DFT-PBE run on SbSn2 (space group P2) (remark: doubtful) finished: N(E) within ~0.4 eV of EF = 0.501 states/eV per atom
PBE+D3(BJ) run on ordered Ge0.25Si0.75O2 (space group C2), (001) biaxial strain, ε = -0.8% finished: harmonic average of the effective mass of holes over crystal directions = 2.362 m₀